DFT results

Crystal  Space group  Case  Theory  Result
AuAgSn2  P-3m1  -  vdW-DF-cx  DOS within ~0.2 eV of EF 0.366 states/eV per atom; average vF 10.52 10⁵ m/s
PdCoSi4  R-3m, no. 166  -  DFT (PBE)  DOS within ~0.4 eV of EF 0.252 states/eV per atom
NbTaSe5  Cmcm, no. 63  pressurized to 2 GPa  DFT (PBE)  volume per atom 38.2 Å³ per atom
CdZn3S3Se  R3m  -  DFT (PBEsol)  volume per atom 21.3 Å³ per atom
Ni7Hf4Ge6  Im-3m, no. 229  biaxially strained by +3% in the (001) plane  DFT (PBEsol)  DOS within ~0.4 eV of EF 0.718 states/eV per atom; strain energy 17.96 meV/atom; avg. in-plane stress (+ = tension) 6.716 GPa
NbHfGeO6  Imm2, no. 44  -  DFT (PBE)  formation enthalpy -2.29 eV per atom
Ga2CdAs2  Cmmm, no. 65  pressurized to 6 GPa  r²SCAN+D3(BJ)  largest Ga–ligand distance in the first coordination shell 2.744 Å; change in cell volume -7.323 %
GeSi13  R3, no. 146  -  PET-OMAD-S (machine-learned potential)  polycrystalline shear modulus in the Voigt-Reuss-Hill approximation 49.80 GPa; modulus of elasticity (Hill average) 125.3 GPa; C11 160.0 GPa; C12 53.91 GPa; C13 45.09 GPa; C33 169.0 GPa